{"formula": "fluorinated anatase TiO2(001), with 4.7 terminal F per nm²", "case": "recoil ejection of TiF from the surface, kick along the outward normal to the group TiF as a whole, which has 4 Ti-O bonds to the surface and whose Ti lies 1.45 Å below the highest atom, 1.28 nm² cell at 0 K", "xc": "r²SCAN molecular dynamics", "remark": "not checked against measurements", "outward E_kin of TiFO after escape (estimate for 15.42 eV recoil) [eV]": 1.00, "outward E_kin of TiFO after escape (estimate for 23.6 eV recoil) [eV]": 8.58}